Computed values

| Compound | System | Functional | Remark | Harmonic frequency ω [cm-1] | Harmonic freq. (deuterated, H → D) [cm-1] |
|---|---|---|---|---|---|
| α-cristobalite SiO2(101) surface with 4.9 single silanol groups per nm² | band of the O-H stretch of weakly hydrogen-bonded OH bonded to Si and Zr (one mode per cell) at the reacting site after the step Zr-O-H* + HfCl4 → Zr-O-HfCl3* + HCl (earlier: ZrCl4 binds at O-H and loses Cl as HCl, then H2O replaces the grafted group's Cl with OH, releasing HCl (three times)), A_cell = 1.6 nm² | r²SCAN+rVV10 | such values missed their lab check in r2SCAN+rVV10; the product may have lower forms | 3562 | 2594 |